Simulation summary

Ca2Fe3MnO12Sr2 in Pm
functional: r²SCAN+U
DOS(EF): 0.11 per eV per atom

CsF8Hg2 in Immm
functional: r²SCAN
DOS(EF): 0.20 per eV per atom

Sb2Ti3V3 in R32
functional: r²SCAN
DOS(EF): 1.08 per eV per atom

Y8Sb3Te4 in C2/m
functional: r²SCAN+rVV10
DOS(EF): 0.45 per eV per atom

ordered Zr0.5Ti2.5Nb in Fmm2
functional: r²SCAN
DOS(EF): 0.96 per eV per atom

La2PdCuAs2O2 in P-4m2
functional: r²SCAN
DOS(EF): 0.36 per eV per atom

LaNi9Si3 in C2/m
functional: r²SCAN
DOS(EF): 0.61 per eV per atom

Fe9ZnGe2 in I4/mmm
functional: r²SCAN
DOS(EF): 0.50 per eV per atom

CrP8W3 in Cm
functional: r²SCAN
DOS(EF): 0.18 per eV per atom

La3Pd12Ta in P4/mmm
functional: r²SCAN
DOS(EF): 0.15 per eV per atom

NbNiPZr in P2_1/m
functional: r²SCAN
DOS(EF): 0.78 per eV per atom

Y2IrAgC in P4/mmm
functional: r²SCAN
DOS(EF): 0.29 per eV per atom

Sr3Ru4O12 in I4/mmm
functional: r²SCAN
DOS(EF): 0.15 per eV per atom

Ag8CuF6 in P-1
functional: r²SCAN
DOS(EF): 0.14 per eV per atom

BiCa2Pd6Sb in C2/m
functional: r²SCAN
DOS(EF): 0.27 per eV per atom

AuCl6Fr2Tl in Fm-3m
functional: r²SCAN+rVV10
DOS(EF): 0.27 per eV per atom